(100)-oriented tetragonal HfO2 surface, film thickness 8.9 Å by GGA-PBEsol -> electron affinity 1.80 eV; vs experiment: HfO2 (phase not stated): electron affinity = 2.7 eV
BaCa2As2 in Cmc21, (100) surface, 6.9 Å film by WC -> electron affinity 2.67 eV
Fe2CoMn intermetallic in No. 123 by PET-OMat-S (machine-learned potential) -> volume 11.3 Å³ per atom
IrTe2 (iridium telluride) in No. 12 by GGA-PBE (remark: doubtful: it includes the strain energy of another functional's geometry) -> formation energy -0.09 eV per atom
(001)-oriented NaCl-type MgSe surface, film thickness 10.9 Å by PW91 -> calculated smallest direct gap 2.468 eV; vs experiment: bulk MgSe (zinc blende, F-43m): band gap = 4.05 eV (300 K)
ReO3 (rhenium oxide) in No. 166 by r²SCAN -> density of states within about 0.4 eV of the Fermi level 0.216 states/eV per atom
Nb in No. 229 by GGA-PBEsol -> density of states within about 0.2 eV of the Fermi level 1.466 states/eV per atom, mean Fermi velocity 5.782 10⁵ m/s
InGaAlAs3 (indium gallium aluminum arsenide) in No. 156 by HSE06@PBE -> calculated widest gap near the Fermi level 0.892 eV, calculated gap between filled and empty levels 0.892 eV
(100)-oriented ordered CdS0.5Se0.5 surface in No. 129, film thickness 10.0 Å by DFT-LDA -> work function 4.92 eV
Bi2NbVO8 (bismuth niobium vanadium oxide) in No. 119 by GGA-PBEsol -> bulk modulus 122 GPa
CdZnGeO4 in Pmma by GGA-PBEsol -> elastic Debye temperature 454.5 K
Ga3Al3Sb3Bi2As in Cm by GGA-PBE -> density 5.314 g/cm³, mean distance to the nearest neighbour 2.625 Å, lattice constant a 7.599 Å, lattice constant b 13.18 Å, lattice constant c 7.601 Å, β of the conventional cell 109.4 °
ordered SnS0.5Se1.5 in No. 6, sheet, thickness 1 layer by r2SCAN+rVV10 -> hole mass (harmonic mean over directions) 0.405 m_e
α-quartz BeF2 in No. 152, neutral beryllium vacancy defect (VBe), 27-atom supercell, Be-rich conditions by GGA-PBE -> formation energy 12.00 eV
WVS4 (tungsten vanadium sulfide) in No. 187, neutral vanadium self-interstitial, 24 atoms/cell by r2SCAN+D3(BJ) (remark: doubtful: the cells may differ in a second way, such as a distortion that only some of them made, so their differences needn't come from the stated change) -> density of states within about 0.4 eV of the Fermi level 0.290 states/eV per atom
CrOCl, sheet by GGA-PBE -> ionization energy 5.46 eV
ordered Sc0.75Ga0.25N in No. 139 by r²SCAN -> volume 11.0 Å³ per atom
WTiO4 (tungsten titanium oxide) in No. 65 by GGA-PBEsol -> lattice constant a 6.631 Å, lattice constant b 6.859 Å, lattice constant c 2.841 Å, density 7.601 g/cm³, mean distance to the nearest neighbour 1.971 Å, shortest distance between two atoms 1.957 Å
(11-20)-oriented Cd2 Hg1 Se1 Te2 surface in No. 156, film thickness 6.8 Å by r²SCAN -> electron affinity 4.13 eV
W3AlC2 (tungsten aluminum carbide) in No. 194 by GGA-PBEsol -> density of states within about 0.4 eV of the Fermi level 0.627 states/eV per atom
Pt3PdSi4 (platinum palladium silicide) in No. 6, neutral palladium vacancy defect (VPd), 32-atom supercell, elemental reference states by PET-MAD-S 1.6 (machine-learned potential) -> formation energy 1.85 eV
BaSrCuO3 (barium strontium copper oxide) in No. 44, (010) facet, film thickness 6.0 Å by GGA-PBE -> work function 2.87 eV
ScGeSbTe4 in R3m, In substituting for Ge, 1 in 4 by rev-vdW-DF2 -> lattice constant a 4.194 Å, lattice constant c 41.39 Å, mean distance from the doped site to its 6 nearest neighbours 3.033 Å, change in volume per atom 0.748 %
RuNiAl2 intermetallic in No. 123, (110) facet, film thickness 6.3 Å by r²SCAN -> work function 4.84 eV